Simulation summary

crystal & system & functional & remark & result \\
\hline
anatase TiO2 with 4 Te for Ti in 8 formula units & one quasi-random cell, stress-free, space group P1, the ideal anatase cell's axes a ≤ b & DFT (PBEsol) & not checked against measurements; the anatase cell is partly reconstructed; functionals give different forms of the anatase cell; the cell is polar, so this may be a frozen ferroelectric's response; includes local shifts around the defects & P$_{ionic}$ from formal oxidation states 28.6 μC/cm2 \\
zinc blende silicon carbide & substitutional Be on the C site, charge state +4, Be relaxed off-center, resembling an interstitial–vacancy pair & r2SCAN meta-GGA & - & smallest eigenvalue of the on-site force-constant matrix of Be 9.1 eV/Å²; on-site force constant of Be along the intermediate principal axis 12.7 eV/Å²; largest eigenvalue of the on-site force-constant matrix of Be 12.7 eV/Å² \\
corundum-type gallium oxide & substitutional P on the Ga site, neutral defects, 1 × 10²⁰ cm⁻³, directionally averaged & PBEsol (partly with r²SCAN force constants) + T-matrix and Boltzmann transport & the same calculation in r2SCAN missed its lab check & κ$_L$ (300 K, defect mass perturbation only) 14.9 W/(m·K); lattice thermal conductivity κ$_L$ at 300 K including only the force-constant perturbation of the defect 13.3 W/(m·K) \\
amorphous indium gallium zinc oxide with an atomic ratio of In:Ga:Zn = 1:1:2 & O atom (bonded to 2 In and 2 Zn; 2.96 Å from the defect) at interstitial H (charge -1; as H on metal; nearest metals Zn at 1.7 Å, In at 2.1 Å, Zn at 2.3 Å, Ga at 2.6 Å and In at 3.2 Å) & r2SCAN meta-GGA & not checked against measurements; a learned potential made the glass; usually not the lowest form at this charge; without the cell's charged background, about 0.2 eV higher per unit of positive charge; with the core hole its sign may differ & ΔE$_B$(O 1s, initial state) with respect to the pristine-film O average -0.32 eV; O 1s binding energy shift without final-state effects, relative to the same atom in the absence of the defect 0.00 eV \\